Simulation summary

[r2SCAN+SOC] In2GaBP4 in Pmm2, no. 25: computed band gap = 0.7 eV
[DFT (r2SCAN)] LaPd4Pt in Cmmm: computed band gap = 0.0 eV
[GW (G0W0@r2SCAN)] ordered Zn0.25Cd0.75Se0.25Te0.75 in Pmm2, no. 25: computed band gap = 1.5 eV
[r2SCAN+SOC] Hf2ZrRh in P4/mmm, +1.6% uniaxial strain along [110], other dimensions held: computed band gap = 0.0 eV
[hybrid DFT (HSE06)] ordered Mg0.5Cd0.5S0.75Se0.25 in P3m1, no. 156: computed band gap = 2.3 eV
[DFT (PBEsol)] ordered Sn0.4Ge0.6S0.4Te0.6 in Cm, no. 8, uniaxial strain ε = -1% along [100]: computed band gap = 0.3 eV
[r2SCANh] Al3P2As in P3m1, no. 156: computed band gap = 2.2 eV
[hybrid DFT (HSE06)] InGa2P3 in C222: computed band gap = 2.0 eV
[revM11] MgZrN2 in I41/amd, no. 141, under biaxial strain of -1% in the (001) plane: computed band gap = 6.7 eV
[hybrid DFT (HSE06)] Nb3P2 in P4/mbm: computed band gap = 0.0 eV
[mBEEF] Hf3N4 in Fd-3m: computed band gap = 1.3 eV [observed: Hf3N4 (cubic (c-Hf3N4), I-43d): band gap = 1.8 eV]
[rVV10] ordered Hf0.5Ti0.5SeTe in P3m1, no. 156, under biaxial strain of +1% in the (0001) plane: computed band gap = 0.0 eV